Simulation summary

Compound & Space group & Case & Theory & Result & measured \\
\hline
CuNi₃ & - & slab model of the (111) surface, ~8 Å thick & AM05 & workfunction 5.10 eV & - \\
(110) B1 MgO surface & - & 14.9 Å slab & LDA & VBM depth below vacuum 4.92 eV & MgO (Fm-3m): ionisation energy 6.7 eV (MIES) \\
hexagonal WS₂ & P6₃/mmc & sulfur-site iodine, site fraction 1/16 & PBE+D3(BJ) & theoretical largest gap near EF 0.533 eV; theoretical occupied-unoccupied gap 0.000 eV & undoped WS2 (2H, P63/mmc): band gap 1.35 eV (bulk) \\
(112̄0) O3-KCrS₂ surface & - & 3.6 Å slab & LDA & max. atomic spin moment ms 3.190 μ_B & - \\